DFT results

1. insertion SiF₂ + H₃Si–NH₂ → H₃Si–SiF₂–NH₂: OrbMol (a learned potential, on PBE0 structures) binding energy of the complex 50.75 kJ/mol, insertion barrier 33.00 kJ/mol, reaction energy -141.85 kJ/mol
2. σ-bond insertion of Al(CH₃) into ClH₂Si–Cl: CCSD(T) at the basis limit binding energy of the complex 8.25 kJ/mol, insertion barrier 26.29 kJ/mol, reaction energy -180.31 kJ/mol